Simulation summary

- Pca2₁ HfO2 with 3.12% Ca on cation sites, compensated by vacancies on 1.56% of O sites, (111) thin film under -3% biaxial strain, one quasirandom Hf31CaO63 supercell: r²SCAN+rVV10 effective coordination number (ECN) of Ca 5.9, mean bond length around Ca 2.268 Å, effective coordination number (ECN) of Hf 6.7, mean bond length around Hf 2.106 Å, effective coordination number (ECN) of O 3.4, mean bond length around O 2.108 Å
- a-InGaZnO4 obtained at a quenching rate of 270 K ps⁻¹, Zn atom (bonded to 4 O; 3.54 Å from the defect) at an O vacancy holding two H (charge 0; as two H on metals; the missing O was bonded to 2 In and 1 Ga; nearest metals Ga at 1.8 Å, In at 2.3 Å, Zn at 2.8 Å, In at 2.9 Å and Zn at 3.5 Å): LAK on r²SCAN geometries (remark: such values missed their lab check; a learned potential made the glass; includes a lasting rearrangement of the glass) ⁶⁷Zn quadrupolar coupling constant C_Q -9.2 MHz